When CF3C(O)O/Ir(100) is calculated with rev-vdW-DF2, the minimum adsorbate–surface O–Ir distance is 2.09 angstrom, the d_O–C of the adsorbed species is 1.26 angstrom, the carbon–carbon bond length in the adsorbate is 1.55 angstrom and the d_max(C-F) within the adsorbate is 1.35 angstrom.